Calculated properties

* IrPd3 (space group Pm-3m): PET-OMat-S (machine-learned potential) volume 15.0 Å³/atom